Computed values

Calculations on LaTiSbO6 (No. 149) with r2SCAN shifted to the HSE06 gap yield a RI at 589 nm (polarization ⊥ c) of 2.05 and an index of refraction along c at a wavelength of 589 nm of 1.98.

Calculations on MgTiRuIr (F-43m) with r2SCAN yield a theoretical E_gap with SO coupling of 0.00 eV.

With r2SCAN, we obtain for YbPtIn2 (No. 63) a width of the energy range where the principal components of Re ε differ in sign of 0.00 eV and a mean imaginary dielectric constant ε₂ due to interband transitions at wavelengths of 800 to 2500 nm of 38.

Calculations on GdMg2Ag (No. 225) with r2SCAN yield a Gd 5d PDOS per atom integrated over occupied states of 3.2, an EF-referenced center of mass of the occupied Gd 5d partial DOS of -1.39 eV, a Gd 4f PDOS per atom integrated over occupied states of 7.0, an EF-referenced center of mass of the occupied Gd 4f partial DOS of -5.70 eV, an Ag 4d PDOS per atom integrated over occupied states of 9.8 and an EF-referenced center of mass of the occupied Ag 4d partial DOS of -4.72 eV.

With HSE06, we obtain for Ag6BiCl12 (No. 148) a highest Ag on-site moment magnitude within atom-centered spheres of 0.22 Bohr magnetons and a highest Cl on-site moment magnitude within atom-centered spheres of 0.20 Bohr magnetons.

With HSE06, we obtain for Ag2S2O7 (No. 2) a theoretical band gap of 4.20 eV.

With r2SCAN, we obtain for RuIrSi2 (No. 8) a g(EF) of 0.30 per eV per atom.

Calculations on CsTaOCl4 (C2) with r2SCAN+rVV10 yield an energy offset between the first and second valence bands of 0.10 eV.